Computed values

[GGA-PBE] Si2CGe (space group #156) (remark: doubtful: it includes the strain energy of another functional's geometry): E_f = 0.4 eV atom⁻¹
[r2SCAN meta-GGA] Mg5Zn2O7 (space group #12), (100) surface plane, 9.4 Å thick layer: surface energy σ = 1.4 J m-2
[GGA-PBE] GeSi2 (space group #156), P_{Si} (site 7 of 8), P doping level: 12.5%: theoretical E_gap (HOMO-LUMO) = 0.000 eV
[vdW-DF2] TiTa2 (space group #164), (0001) surface plane, 8.5 Å thick layer: workfunction = 3.4 eV
[revTPSS] KSnAs (space group P63mc) (remark: doubtful: it includes the strain energy of another functional's geometry): E_f = -0.4 eV atom⁻¹
[optB88-vdW] In3YN4 (space group #11) (remark: doubtful: it includes the strain energy of another functional's geometry): E_f = -0.5 eV atom⁻¹
[r2SCAN meta-GGA] Zr2CS MAX phase (space group P63/mmc), Ti substituting for Zr, 1 in 16: unit-cell parameter a = 3.417 Å, unit cell dimension c = 12.14 Å, average bond length at the dopant site (3 nearest neighbors) = 2.223 Å, ΔV_atom/V_atom = -1.059 %
[GGA-PBE] ordered CdS0.2Se0.8 (space group #160), (11-20) surface plane, 6.5 Å thick layer: CBM depth below vacuum = 4.2 eV
[PET-OMat-S (machine-learned potential)] HfNbAlC (space group P-3m1), Ti substituting for Hf, 1 in 8: substitution energy E_sub = 0.0 eV
[DFT-LDA] ZnSiO3 (space group C2/m), (100) surface, 5.9 Å film: surface energy σ = 0.1 J m-2
[GGA-PBE] chalcopyrite CdSnAs2 (space group I-42d), (110) surface, 6.5 Å film: ionization potential (IP) = 5.0 eV
[GGA-PBE] PdAu2 (space group #63), (001) surface plane, 8.2 Å thick layer: workfunction = 5.2 eV